With r2SCAN+rVV10//rev-vdW-DF2, we obtain for CH<sub>3</sub>CH<sub>2</sub>I(ads) → C<sub>2</sub>H<sub>5</sub>(ads) + I(ads) on Ir(111) at a Cl precoverage of 7.8 nm⁻² (cell cross-section 1.03 nm^2) (remark: the same calculation in rev-vdW-DF2 missed its lab check on clean surfaces' barriers; the barrier may be too high, as the path starts above the reactants' lowest state; the layer rearranges into a higher form than its reference, and a lower one may exist; the search may have missed a lower arrangement of the layer; a lower path, on which other bonds change too, may exist) an activation energy from the adsorbed reactant of 1.87 eV, a transition-state energy relative to the gas-phase reactant of 1.27 eV and an E<sub>TS</sub>(covered) − E<sub>TS</sub>(clean), both relative to the gas phase of 2.47 eV.

Calculations on the reaction AlH2Cl* → AlHCl* + H* on Al/Ru-terminated RuAl(110) with optB88-vdW//rev-vdW-DF2 (remark: the same calculation in rev-vdW-DF2 missed its lab check) yield an activation energy from the adsorbed reactant of 0.03 eV and a transition-state energy relative to the gas-phase reactant of -3.63 eV.

With RPBE//rev-vdW-DF2, we obtain for the reaction CH3CH(CH3)NCH2* → CH3CH(CH3)NCH* + H* on Al-terminated NiAl(100) an activation energy from the adsorbed reactant of 0.62 eV and a transition-state energy relative to the gas-phase reactant of -1.04 eV.

With rev-vdW-DF2, we obtain for the reaction Cu(iPr-amd)* → Cu(CH3CH(CH2)NC(CH3)NCH(CH3)CH3)* + H* on Al-terminated θ-CuAl2(001) precovered with 5.5 C2H5 per nm² (1.83 nm² cell, iPr-amd: N,N'-diisopropylacetamidinate) (remark: this method missed its lab check on clean surfaces' barriers; the surface itself rearranges; the layer rearranges into a higher form than its reference, and a lower one may exist; an adsorbed state may be short-lived) an activation energy from the adsorbed reactant of 1.94 eV.

Calculations on the reaction Rh(C2H4)2(acac)* → Rh(C2H4)2* + acac* on Rh(111) precovered with 10.2 O per nm² (1.57 nm² cell, acac: acetylacetonate) with r2SCAN+rVV10//rev-vdW-DF2 (remark: the same calculation in rev-vdW-DF2 missed its lab check on clean surfaces' barriers; the energy of spin polarization is rev-vdW-DF2's; includes a transfer of charge that depends on the cell, and is probably overstated; the slab's lower magnetic state isn't used) yield an activation energy from the adsorbed reactant of 1.81 eV.

With rev-vdW-DF2, we obtain for (CH3)2NNH2* → N(CH3)2* + NH2* on the Mo(110) surface with 1.7 PhEt nm⁻² preadsorbed (1.75 nm² cell, PhEt: ethylbenzene) (remark: this method missed its lab check on clean surfaces' barriers; the search may have missed a lower arrangement of the layer) an activation energy from the adsorbed reactant of 0.40 eV.

With r2SCAN+rVV10//rev-vdW-DF2, we obtain for the reaction (Cp)* → cyclo[CCHCHCHCH]* + H* on Si-terminated PtSi(011) (axes b < a < c) precovered with 15.8 Si per nm² (cell cross-section 1.58 nm^2) (remark: the same calculation in rev-vdW-DF2 missed its lab check on clean surfaces' barriers; the surface itself rearranges; the layer rearranges into a higher form than its reference, and a lower one may exist; an adsorbed state may be short-lived; the search may have missed a lower arrangement of the layer) an activation energy from the adsorbed reactant of 1.47 eV.

With r2SCAN+rVV10//rev-vdW-DF2, we obtain for Hf(CH<sub>2</sub>)(CH<sub>3</sub>)(ads) → Hf(CH<sub>3</sub>)(ads) + CH<sub>2</sub>(ads) on mixed-terminated (Hf/N) HfN(100) (remark: the same calculation in rev-vdW-DF2 missed its lab check) an activation energy from the adsorbed reactant of 1.67 eV.

With r2SCAN+rVV10//rev-vdW-DF2, we obtain for the reaction Mo(NH3)(PF3)4* → Mo(NH2)(PF3)4* + H* on Mo/N-terminated β-Mo2N(001) (remark: the same calculation in rev-vdW-DF2 missed its lab check) an activation energy from the adsorbed reactant of 0.64 eV.

With r2SCAN+rVV10//rev-vdW-DF2, we obtain for the reaction Ni(CH2CHCH2)(Cp)* → Ni(Cp)* + CH2CHCH2* on Al-terminated Ni2Al3(10-11) (remark: the same calculation in rev-vdW-DF2 missed its lab check) an activation energy from the adsorbed reactant of 0.40 eV and a transition-state energy relative to the gas-phase reactant of -0.87 eV.

With r2SCAN+rVV10//rev-vdW-DF2, we obtain for SiHCl<sub>3</sub>(ads) → SiHCl<sub>2</sub>(ads) + Cl(ads) on Si-terminated CoSi<sub>2</sub>(111), PF<sub>3</sub>-precovered at 1.8 nm⁻² (cell cross-section 1.12 nm^2) (remark: the same calculation in rev-vdW-DF2 missed its lab check on clean surfaces' barriers) an activation energy from the adsorbed reactant of 1.24 eV, an E<sub>TS</sub> − E(separately adsorbed products) of 1.97 eV, a transition-state energy relative to the gas-phase reactant of 0.75 eV and an E<sub>TS</sub>(covered) − E<sub>TS</sub>(clean), both relative to the gas phase of 0.16 eV.

Calculations on the Ru(acac)3* → Ru(CH<sub>3</sub>C(O)CHC(CH<sub>2</sub>)O)(acac)2* + H* step on ruthenium (10-15) bearing 5.9 adsorbed O atoms per nm² (1.69 nm² cell, acac: acetylacetonate) with rev-vdW-DF2 (remark: this method missed its lab check on clean surfaces' barriers; the layer rearranges into a higher form than its reference, and a lower one may exist; the search may have missed a lower arrangement of the layer) yield an activation energy from the adsorbed reactant of 0.37 eV, a transition-state energy relative to the gas-phase reactant of -2.79 eV and an E<sub>TS</sub>(covered) − E<sub>TS</sub>(clean), both relative to the gas phase of 2.36 eV.

With RPBE//rev-vdW-DF2, we obtain for dissociation of adsorbed Mo(PF<sub>3</sub>)<sub>6</sub> into adsorbed Mo(PF<sub>3</sub>)<sub>5</sub> and PF<sub>3</sub> on the Si-terminated (112) surface of tetragonal MoSi<sub>2</sub> carrying 2.4 Cl atoms per nm² (cell cross-section 1.65 nm^2) (remark: the reactant is unbound in this method, so this means little) an activation energy from the adsorbed reactant of 1.64 eV.

Calculations on the reaction CuI* → Cu* + I* on Al/Cu-terminated η2-CuAl(001) (axes b < c < a) with rev-vdW-DF2 (remark: this method missed its lab check; the saddle has no imaginary mode on a rigid slab) yield an activation energy from the adsorbed reactant of 0.41 eV and a transition-state energy relative to the gas-phase reactant of -2.89 eV.

Calculations on dissociation of adsorbed CN into C* and N* on Pt(111) with optB88-vdW//rev-vdW-DF2 (remark: the same calculation in rev-vdW-DF2 missed its lab check; the saddle has no imaginary mode on a rigid slab; a much lower path may exist) yield an activation energy from the adsorbed reactant of 1.70 eV.

Calculations on the reaction Ni(CH2CHCH2)(Cp)* → Ni(CH2CCH2)(Cp)* + H* on Si-terminated NiSi2(111) precovered with 5.2 CH2CHCH2 per nm² (cell cross-section 1.15 nm^2) with r2SCAN+rVV10//rev-vdW-DF2 (remark: the same calculation in rev-vdW-DF2 missed its lab check on clean surfaces' barriers; the surface itself rearranges; the layer rearranges into a lower form than its reference; the layer has a lower arrangement that the search missed; counts from the reactant's rearranged layer; the top may be too high, as its layer is in a higher form than the reactant's; the search may have missed a lower arrangement of the layer) yield an activation energy from the adsorbed reactant of 2.47 eV.

Calculations on the decomposition of SiF<sub>3</sub>N(CH<sub>3</sub>)<sub>2</sub>* into SiF<sub>2</sub>N(CH<sub>3</sub>)<sub>2</sub>* and F* over Si/Ti-terminated TiSi<sub>2</sub>(131) in the C54 phase (lattice constants ordered a < b < c) with RPBE//rev-vdW-DF2 (remark: DFT didn't follow the whole path) yield an activation energy from the adsorbed reactant of 0.40 eV and a transition-state energy relative to the gas-phase reactant of 0.35 eV.

Calculations on the reaction ZrCp2* → Zr(Cp)* + (Cp)* on Al-terminated D023-ZrAl3(110) with rev-vdW-DF2 (remark: this method missed its lab check; the saddle is mainly another motion than the bond's breaking) yield an activation energy from the adsorbed reactant of 0.32 eV.

With rev-vdW-DF2, we obtain for the WSi<sub>2</sub>(112) surface reaction WO<sub>2</sub>Cl<sub>2</sub>* → WOCl<sub>2</sub>* + O* (tetragonal structure, Si-terminated slab, 12.1 at./nm² of preadsorbed O) (cell cross-section 1.24 nm^2) (remark: this method missed its lab check on clean surfaces' barriers; the surface itself rearranges; the layer rearranges into a higher form than its reference, and a lower one may exist; an adsorbed state may be short-lived; it may split as it lands; the barrier may be far too high, as the path may not begin at the reactant's lowest pose; may include a further rebuilding of the surface; only an estimate, as no saddle converged) an activation energy from the adsorbed reactant of 0.33 eV.

With rev-vdW-DF2, we obtain for the dissociation of adsorbed SiHCl<sub>3</sub> into adsorbed SiCl<sub>3</sub> and H on CO-precovered Ni/Si-terminated NiSi(111) (8.6 CO/nm²) (cell cross-section 1.16 nm^2) (remark: this method missed its lab check on clean surfaces' barriers; the surface itself rearranges) an activation energy from the adsorbed reactant of 1.92 eV, a transition-state energy relative to the gas-phase reactant of 1.54 eV and an E<sub>TS</sub>(covered) − E<sub>TS</sub>(clean), both relative to the gas phase of 1.65 eV.

Calculations on the reaction SiHCl3* → SiCl3* + H* on Co/Si-terminated CoSi(100) precovered with 1.3 iPr-amd per nm² (1.56 nm² cell, iPr-amd: N,N'-diisopropylacetamidinate) with r2SCAN+rVV10//rev-vdW-DF2 (remark: the same calculation in rev-vdW-DF2 missed its lab check on clean surfaces' barriers; the slab's lower magnetic state isn't used) yield an activation energy from the adsorbed reactant of 0.48 eV.

Calculations on *SiFI<sub>2</sub> → *SiFI + *I on Mo<sub>5</sub>Si<sub>3</sub>(110) (Si-terminated) with r2SCAN+rVV10//rev-vdW-DF2 (remark: the same calculation in rev-vdW-DF2 missed its lab check; further bonds break past the saddle) yield an activation energy from the adsorbed reactant of 0.12 eV.

With optB88-vdW//rev-vdW-DF2, we obtain for the Rh(CH<sub>2</sub>CHCH<sub>2</sub>)(CO)<sub>2</sub>* → Rh(CH<sub>2</sub>CHCH<sub>2</sub>)(CO)* + CO* reaction on Si-precovered (12.6 Si/nm²), Si-terminated RhSi(011) of MnP type with axes b < a < c (cell cross-section 1.58 nm^2) (remark: the same calculation in rev-vdW-DF2 missed its lab check on clean surfaces' barriers; an adsorbed state may be short-lived; the barrier may be too high, as the path starts above the reactants' lowest state; the search may have missed a lower arrangement of the layer) an activation energy from the adsorbed reactant of 0.87 eV.

With rev-vdW-DF2, we obtain for the reaction OH* → H* + O* on Ni-terminated δ-Ni2Si(100) (axes b < a < c) precovered with 13.4 Si per nm² (cell cross-section 1.05 nm^2) (remark: this method missed its lab check on clean surfaces' barriers; the surface itself rearranges; the barrier may be too high, as the path starts above the reactants' lowest state) an activation energy from the adsorbed reactant of 0.98 eV and an E<sub>TS</sub> − E(separately adsorbed products) of 1.69 eV.

With rev-vdW-DF2, we obtain for the reaction TaH(NH2)Cp2* → Ta(NH2)Cp2* + H* on N-terminated ε-TaN(10-11) (remark: this method missed its lab check; an adsorbate's ring lies on the surface, and has nearly left its metal) an activation energy from the adsorbed reactant of 0.86 eV.